HSE06 gives the point defect Ga$_{\mathrm{N}}$ in gallium(III) nitride (charge 0, spin 1, about C3v symmetry, nucleus: Ga with 3 N at 1.92 to 1.94 Å and 1 Ga at 2.30 Å, 2.3 Å from the atom with the most spin, mean of 3 alike) (remark: the isotropic part lacks core polarization) a principal ⁶⁹Ga hyperfine value (smallest in size) of 224 MHz, a principal ⁶⁹Ga hyperfine value (middle in size) of 224 MHz and a principal ⁶⁹Ga hyperfine value (largest in size) of 329 MHz.